{"compound": "gamma-TaNO", "method": "rev-vdW-DF2", "conduction-band effective mass [m_e]": 1.11}
{"compound": "SiBr4", "space_group": "P21/c", "method": "r²SCAN", "conduction-band effective mass [m_e]": 0.69}
{"compound": "tetragonal ordered Ba0.5Sr0.5HfO3", "space_group": "P4/mmm", "system": "+1.5% equibiaxial strain in (110)", "method": "GGA-PBEsol", "conduction-band effective mass [m_e]": 0.46}
{"compound": "elpasolite-type Cs2AgInF6", "system": "uniaxially strained by +1.5% along [001]", "method": "r²SCAN", "conduction-band effective mass [m_e]": 0.45}
{"compound": "rhombohedral In3GaBN5", "space_group": "R3m", "method": "BLYP", "remark": "doubtful: the gap is so narrow that the bands may be inverted", "conduction-band effective mass [m_e]": 0.05}
{"compound": "orthorhombic V2O5", "space_group": "Pmmn", "system": "+1% equibiaxial strain in (100)", "method": "GGA-PBEsol", "conduction-band effective mass [m_e]": 2.76}
{"compound": "Lu2TaNbO8", "space_group": "P2", "system": "-1.5% uniaxial strain along [100]", "method": "GGA-PBE", "remark": "doubtful", "conduction-band effective mass [m_e]": 4.00}
{"compound": "tetragonal ZrOS", "space_group": "P4/nmm", "system": "(110)-plane biaxial strain: -3.6%, cell clamped out of plane", "method": "GGA-PBEsol", "remark": "doubtful: the gap is so narrow that the bands may be inverted", "conduction-band effective mass [m_e]": 0.36}
{"compound": "monoclinic ordered CdScIn0.5Ga0.5O4", "space_group": "C2/m", "system": "-2% equibiaxial strain in (010)", "method": "rev-vdW-DF2", "conduction-band effective mass [m_e]": 0.25}
{"compound": "tetragonal ordered Al0.75In0.25N", "space_group": "I4/mmm", "system": "[001] axis strained by +2.4%, remaining dimensions unchanged", "method": "r²SCAN", "conduction-band effective mass [m_e]": 0.34}
{"compound": "cubic ordered BaZr0.5Ti0.5O3", "space_group": "Fm-3m", "method": "r²SCAN", "conduction-band effective mass [m_e]": 0.66}
{"compound": "TeSMoO9", "space_group": "Amm2", "method": "r²SCAN", "remark": "doubtful: the gap is so narrow that the bands may be inverted", "conduction-band effective mass [m_e]": 0.84}
{"compound": "orthorhombic YScIn2N4", "space_group": "Fmmm", "system": "uniaxially strained by -1.5% along [010]", "method": "vdW-DF", "conduction-band effective mass [m_e]": 0.17}
{"compound": "tetragonal Cs2SrV4O12", "space_group": "P4/mmm", "system": "uniaxially strained by +3% along [001]", "method": "PW91", "conduction-band effective mass [m_e]": 2.35}
{"compound": "Ga4TeSeS2", "space_group": "P3m1", "method": "PBEsol+D3(BJ)", "conduction-band effective mass [m_e]": 0.11}
{"compound": "SrSnTi2O6", "space_group": "P4/mmm", "system": "at 8 GPa", "method": "GGA-PBEsol", "remark": "doubtful", "conduction-band effective mass [m_e]": 0.58}